Within PBEsol, Lu replacing Y (next to 1 Pt, 2 S and 3 Se) in Y4PtSe2S (P2/m, No. 10) (1 in 16) is found to have a substitution energy of 0.4 eV. Within rev-vdW-DF2, Bi replacing Sn in SnTiNb2S8 (C2, No. 5) (1 in 4) (remark: doubtful: it includes the strain energy of another functional's geometry) is found to have a substitution energy of 0.3 eV. As substituting for P (site 1 of 2) in SrV2P4O14 (P-1) (1 in 8) was studied in PBEsol (remark: doubtful), where its substitution energy equals 4.0 eV. Within MS0, Al replacing Zn in CdHgZn2Te4 (Pmm2, No. 25) (1 in 8) (remark: doubtful: it includes the strain energy of another functional's geometry) is found to have a substitution energy of 0.5 eV. P substituting for N (6-fold site) in SrHf3N4 (P63/mmc) (1 in 24) was studied in HSE06 (remark: doubtful: it includes the strain energy of another functional's geometry), where its substitution energy equals 2.7 eV. Y replacing La in BaLa2ZnS5 (I4/mcm, No. 140) (1 in 8) was studied in HSE06, where its substitution energy equals 0.5 eV. Within PBEsol, Te replacing Ca in Ca2CuO3 (Immm, No. 71) (1 in 10) (remark: doubtful: two programs disagree under PBEsol) is found to have a substitution energy of 5.8 eV. Within r2SCAN, Cu replacing Pd (site 3 of 4) in Cr2MnPd9 (P4/mmm, No. 123) (1 in 36) is found to have a substitution energy of 0.0 eV. Within PBEsol, Li replacing Pd in MgPtPd2 (P4/mmm, No. 123) (1 in 16) is found to have a substitution energy of -0.4 eV. Cd substituting for Pb in Ba3ScPb2O9 (P-3m1) (1 in 4) was studied in AM05 (remark: doubtful: it includes the strain energy of another functional's geometry), where its substitution energy equals 2.6 eV. Ni replacing Co in CoCuF6 (R-3, No. 148) (1 in 4) was studied in r2SCAN (remark: doubtful: the reference from which the result counts may be unsound), where its substitution energy equals 0.2 eV. Within PBEsol, Bi replacing Ca in KCaCl3 (Cmcm, No. 63) (1 in 6) is found to have a substitution energy of 5.9 eV. Substitutional vanadium (12-fold site) in W (Pm-3n, No. 223) (1 in 32) was studied in AM05 (remark: doubtful: it includes the strain energy of another functional's geometry), where its substitution energy equals -0.1 eV. Within PBEsol, Al replacing Pb (site 1 of 5) in Pb5Sn2S5Se2 (Cm, No. 8) (1 in 15) is found to have a substitution energy of 0.0 eV. Within mBEEF, Ti replacing Ta in TaIr (I41/amd, No. 141) (1 in 18) (remark: doubtful: it includes the strain energy of another functional's geometry) is found to have a substitution energy of -0.7 eV. Within r2SCAN, As replacing C in Y2CBr2 (R-3m, No. 166) (1 in 7) (remark: doubtful: it includes the strain energy of another functional's geometry) is found to have a substitution energy of -1.7 eV.